Computed values

Q: What does DFT-r2SCAN give for LuAl3O6 (space group Pca21)?
A: The mass per unit volume is 5.68 g/cm³, the ΔE vs. competing phases is 55 meV per atom and the cohesive energy is 6.63 eV atom⁻¹.